DFT-r2SCAN predicts that Hf4TiCu (P4/mmm) has a mean Bader charge (Hf) of 0.26 e, a mean Bader charge (Ti) of 0.19 e and a mean Bader charge (Cu) of -1.23 e.

r2SCAN+U gives Rb3Cu2CoF9 (C2) an electrons per atom (filled shells, Rb 4p) of 6.0, a band centre from the valence band top (filled shells, Rb 4p) of -8.37 eV, an electrons per atom (filled shells, Cu 3d) of 9.1, a band centre from the valence band top (filled shells, Cu 3d) of -3.54 eV, an electrons per atom (filled shells, Co 3d) of 7.1 and a band centre from the valence band top (filled shells, Co 3d) of -2.13 eV.

r2SCAN + SOC gives K2GaI5 (I4mm) a valence spin splitting of 140 meV, a conduction spin splitting of 0.00 meV and a conduction spin splitting coefficient α of 0.16 eV Å.

DFT-r2SCAN predicts that double perovskite Sm2MgIrO6 has a field gradient Vzz (Mg) of 0.77 ×10²¹ V/m², a field gradient's asymmetry (Mg) of 0.22, a quadrupole coupling size (Mg) of 3.72 MHz and a highest NQR line (Mg) of 1.11 MHz.

DFT-r2SCAN gives MgO (R-3m) a bulk modulus of 164 GPa. Experimentally, MgO (Fm-3m) has a bulk modulus of 163 GPa (300 K, adiabatic).

DFT-HSE06 gives Ni5(SeO3)4Cl2 (P-1) a calculated least direct gap of 4.26 eV.

r2SCAN+U gives AgCuF3 (P63/mmc) a volume of 14.0 Å³/atom.

r2SCAN+rVV10 gives Ag2MgAlSe4 (I-4) an elastic constant (C11) of 66.4 GPa, an elastic constant (C12) of 57.8 GPa, an elastic constant (C13) of 50.8 GPa, an elastic constant (C33) of 59.3 GPa, an elastic constant (C44) of 11.9 GPa and an elastic constant (C66) of 19.3 GPa.

DFT-r2SCAN predicts that HfTi2Ta (P4/mmm) has a plasma frequency of 3.51 eV, a rms Fermi velocity of 3.07 ×10⁵ m/s, a resistivity times mean free path of 13.4 ×10⁻¹⁶ Ω m², a lowest plasma frequency of 3.06 eV, a highest plasma frequency of 3.72 eV and a resistivity times mean free path along best axis of 11.6 ×10⁻¹⁶ Ω m².

DFT-r2SCAN gives RbKReH9 (Pnma) a r2SCAN gap without the coupling of 5.55 eV.

DFT-r2SCAN gives the 193Ir Mössbauer spectrum of Cr2Co5Ir (Amm2) an isomer shift against Ir metal (Ir) of 1.70 mm/s.

DFT-r2SCAN predicts that InCrSe2 (R3m) has a magnetisation of 0.39 T and a spin polarisation at Fermi level of 78 %.